Calculated properties

When a film of LaBi(100) (Fm3̄m) on TiSi₂(111) (Fddd), fit 2 is calculated with r²SCAN+rVV10, the separation work is 1.14 J/m2, the smallest cross-interface atomic separation is 2.75 Å and the junction contact potential is -0.791 eV.
We ran r²SCAN+rVV10 on a film of Ag(110) (Fm3̄m) on TlF(100) (Pbcm) (remark: this method failed a lab check: work of separation) and found that its separation work is 0.623 J/m2.